When the tetragonal RbCaSb (100) surface [P4/nmm, tetragonal] (film thickness 10.7 Å) is calculated with PET-OMAD-S (machine-learned potential), the E_surf is 0.41 J/m^2.

We ran PET-OMAD-S (machine-learned potential) on the rhombohedral VTi3C3N (11-20) surface [R3m, rhombohedral] (film thickness 4.5 Å) and found that its E_surf is 3.74 J/m^2.

We ran DFT (LDA) on the (010) surface of Pb2Sn2SeTe3 [C2/m] (11.1 Å film) (remark: doubtful: it includes the strain energy of another functional's geometry) and found that its E_surf is 0.50 J/m^2.

We ran optPBE-vdW on the tetragonal Co2Ni (110) surface [I4/mmm, tetragonal] (film thickness 8.6 Å) (remark: doubtful: it includes the strain energy of another functional's geometry) and found that its E_surf is 2.50 J/m^2.

When the monoclinic SrPt2SnAs (010) surface [P21/m, monoclinic] (film thickness 8.9 Å) is calculated with PET-OMAD-S (machine-learned potential), the E_surf is 0.69 J/m^2.

We ran DFT-HSE06 on the cubic MgRh2Si (110) surface [Fm-3m, cubic] (film thickness 10.5 Å) (remark: doubtful: it includes the strain energy of another functional's geometry) and found that its E_surf is 1.50 J/m^2.

We ran DFT (LDA) on the (100) surface of Mg4PdAl [I422] (16.8 Å film) (remark: doubtful: it includes the strain energy of another functional's geometry) and found that its E_surf is 1.02 J/m^2.

We ran DFT-HSE06 on the monoclinic ordered GaP0.8Sb0.2 (010) surface [Cm, monoclinic] (film thickness 5.9 Å) and found that its E_surf is 0.77 J/m^2.

We ran MACE-MPA-0 (machine-learned potential) on the tetragonal TiVC (100) surface [I-4m2, tetragonal] (film thickness 4.1 Å) and found that its E_surf is 2.14 J/m^2.

We ran DFT-r2SCAN on the monoclinic Rh2CuAl8 (010) surface [C2/m, monoclinic] (film thickness 6.8 Å) and found that its E_surf is 1.18 J/m^2.

We ran r2SCAN+D3(BJ)-ATM on the (010) surface of SrRh2B2 [Fddd] (4.7 Å film) and found that its E_surf is 1.66 J/m^2.

When the orthorhombic IrPTe (001) surface [Pbca, orthorhombic] (film thickness 6.1 Å) is calculated with DFT-PBEsol, the E_surf is 0.83 J/m^2.